Within DFT (r2SCAN), a Ga atom (bonded to 5 O at 1.86 to 2.02 Å) in amorphous multicomponent oxide with In, Ga and Zn cations in a mole ratio of 3:2:1 (defect-free, melt-quenched sample 7) (remark: such values missed their lab check; a learned potential made the glass) is found to have a ⁷¹Ga C_Q of 14.4 MHz and a η (EFG) of 0.36.